Calculated properties

AcCo₂Cs₂O₆ (R3̄m, #166) by r2SCAN+U → magnitude of m_s(Co) with SOC 2.47 μB, magnitude of m_s(O) with SOC 0.21 μB
MnNb₂V₃ (R3̄m, #166) by r2SCAN meta-GGA → plasma frequency 3.49 eV, v_F,rms 4.01 ×10⁵ m/s, ρλ 17.2 ×10⁻¹⁶ Ω m², smallest principal plasma frequency 3.30 eV, ω_p,max 3.85 eV, resistivity × MFP along the best axis 14.3 ×10⁻¹⁶ Ω m²
As₂Si₂Y₅ (Cmce, #64) by r2SCAN meta-GGA (remark: metallic, and in good metals electrons carry most of the heat) → ratio of bulk modulus to shear modulus 1.84, v_l 5.12 km s⁻¹, S-wave velocity V_S 2.88 km s⁻¹, average acoustic velocity 3.20 km s⁻¹, θ_D 333 K, minimum lattice thermal conductivity 0.74 W m⁻¹ K⁻¹
K2Li2PaTe4 (C2/m) by r2SCAN+rVV10 → electron effective mass along b 2.8 m0, electron effective mass at 7° from the c axis 20 m0
BaZn₁₁ (I4₁/amd, #141) by r2SCAN meta-GGA → Ba 5p PDOS per atom integrated over occupied states 6.0, band center ε_5p − E_F of occupied Ba states -13.42 eV, Zn 3d PDOS per atom integrated over occupied states 10, band center ε_3d − E_F of occupied Zn states -7.76 eV
CoPtTe₄ (C2/m, #12) by r2SCAN+rVV10 → 400–700 nm absorption cross section per volume of a sphere in water in the small-particle limit 15 μm²/μm³, 700–1350 nm absorption cross section per volume of a sphere in water in the small-particle limit 4.4 μm²/μm³
AcBa₃Ir₂O₉ (P6₃/mmc, #194) by r2SCAN meta-GGA → density of states at the Fermi energy including spin-orbit interaction 0.45 per eV per atom
AuSeTl (Pmma, #51) by r2SCAN+rVV10 → computed direct band gap with SOC 0.49 eV
CeLi₂O₄V (I4̄m2, #119) by r2SCAN+U → V–O nearest-neighbor distance 2.10 Å, Li–O nearest-neighbor distance 2.21 Å, Ce–O nearest-neighbor distance 2.23 Å
cubic Mn₇O₁₂Sr by r2SCAN+U → logarithmic volume derivative of the magnetic moment 0.36, bulk modulus under hydrostatic loading 196 GPa
O₆PtScSr₂ (C2/m, #12) by r2SCAN meta-GGA → average Bader volume of Sr 16.1 Å^3, average Bader volume of Pt 11.2 Å^3, average Bader volume of Sc 8.0 Å^3, average Bader volume of O 12.7 Å^3
BiGa₄In (P6/mmm, #191) by r2SCAN meta-GGA → reflectivity (450 nm) 77 %, reflectivity (550 nm) 80 %, reflectivity (633 nm) 78 %, reflectivity (650 nm) 78 %
K3CeAc2O6 (C2/m) by r2SCAN+U → effective mass of electrons 0.48 m0
BaCl₅Sm (C2/c, #15) by r2SCAN+rVV10 → effective mass of holes at 17° to the a-axis 0.83 m0, m_h* (17° from c*) 1.8 m0, hole effective mass along b 4.1 m0
MnO₅Ti₂ (C2/c, #15) by r2SCAN+U → magnetization M 0.00 Bohr magnetons per atom
CsCl-type LuCd (Pm-3m) by r2SCAN meta-GGA → real relative permittivity (n² − k²) at 633 nm -2.1, ε_2 at 633 nm 17
BrCdIO₂Pb₂ (Cm, #8) by HSE06 hybrid DFT → computed smallest valence-to-conduction band separation at the same k-point 3.20 eV, computed SOC-corrected band gap 2.69 eV, computed direct band gap with SOC 2.87 eV
CsFePuCl6 (C2) by HSE06 hybrid DFT → magnitude of the largest Pu magnetic moment within atomic spheres 4.70 μB, magnitude of the largest Fe magnetic moment within atomic spheres 3.61 μB
V4Cr3Pt (P4/mmm) by r2SCAN meta-GGA → formation energy from the elements -0.19 eV per atom
ScZnGe (P63/mmc) by r2SCAN meta-GGA → Sc 3d PDOS per atom integrated over occupied states 2.0, band center ε_3d − E_F of occupied Sc states -2.27 eV, Zn 3d PDOS per atom integrated over occupied states 9.9, band center ε_3d − E_F of occupied Zn states -8.07 eV, Ge 4s PDOS per atom integrated over occupied states 1.5, band center ε_4s − E_F of occupied Ge states -9.28 eV
FeSi₂Ta₂ (C2/m, #12) by r2SCAN meta-GGA → atomic volume 14.0 Å³ per atom
BaCeCl₆Li (P3̄1c, #163) by r2SCAN+U → saturation magnetization 0.042 T
Hf2NbAg (P4/mmm) by r2SCAN meta-GGA → interband part of Im ε(ω) at a photon energy of 0.5 eV 55, interband part of Im ε(ω) at a photon energy of 0.75 eV 49, interband part of Im ε(ω) at a photon energy of 1 eV 46, interband part of Im ε(ω) at a photon energy of 1.25 eV 30, interband part of Im ε(ω) at a photon energy of 1.5 eV 21, interband part of Im ε(ω) at a photon energy of 2 eV 15
BrI₂RbSn (P2₁/m, #11) by r2SCAN+rVV10 shifted to the HSE06 gap → direct absorption onset at α = 1 μm⁻¹ 3.30 eV, computed blueshift of the absorption onset from the bandgap 0.19 eV, direct absorption onset at α = 10 μm⁻¹ 3.37 eV, direct optical absorption coefficient α at λ = 589 nm 0.00 per μm, ideal solar cell efficiency for a 0.5 μm thick absorber with direct absorption only 2.2 %